First-principles data

1. bixbyite diindium trioxide, F_i–Zn_In center, charge -1, spin 1/2, on the In site with 6 O at a mean 2.18 Å, about C1 symmetry, nucleus: In with 6 O at 2.15 to 2.24 Å, 4.51 Å from the atom with the most spin: DD-PBE0 on HSE06 geometries indium-115 quadrupole coupling constant eQV_zz/h -114 MHz, atomic spin population (Voronoi partitioning) 0.001 electrons